First-principles data

Within r²SCAN, Sc₅Hf₅Ge₆ (No. 38) is found to have a bulk modulus of 115 GPa. Lu₂MnTiO₆ (No. 14) was studied in r²SCAN+U, where its bulk modulus equals 174 GPa. Within r²SCAN, TiO₂ (titanium dioxide) (No. 154) is found to have a bulk modulus of 7 GPa. In experiments on TiO2 (rutile, P42/mnm), the bulk modulus is 216 GPa. C5H3O5N3 (Pna21) was studied in r²SCAN+rVV10, where its bulk modulus equals 17 GPa. Within r²SCAN, Zr4AsTe5 (C2/m) is found to have a bulk modulus of 29 GPa. wurtz-stannite Cu₂CdSiS₄ was studied in r²SCAN, where its bulk modulus equals 80 GPa. MgVO₃ (No. 63) was studied in r²SCAN, where its bulk modulus equals 120 GPa. Within r²SCAN+rVV10, LaPdGa6 (P4/mmm) is found to have a bulk modulus of 92 GPa. Within r²SCAN, PrMgGe (No. 139) is found to have a bulk modulus of 64 GPa. Within r²SCAN, olivine-type Mg₂GeS₄ is found to have a bulk modulus of 58 GPa. mitrofanovite Pt3Te4 (R-3m) was studied in r²SCAN+rVV10, where its bulk modulus equals 66 GPa. Ba₇HfN₆ (No. 60) was studied in r²SCAN+rVV10, where its bulk modulus equals 59 GPa.